Task: estimate the GGA-PBEsol result for HgPbSeTe (#123) (pressurized to 2 GPa).
Answer: change in volume -3.566 %

Task: estimate the GGA-PBEsol result for BiKF6 (#132) (pressurized to 8 GPa).
Answer: change in volume -19.21 %

Q: What does r²SCAN give for SnGeSi2O8 (P3) (at 4 GPa)?
A: The change in volume is -8.688 %.

Task: estimate the GGA-PBE result for ordered Ti0.5Zr0.5N (#123) (pressurized to 8 GPa).
Answer: change in volume -2.901 %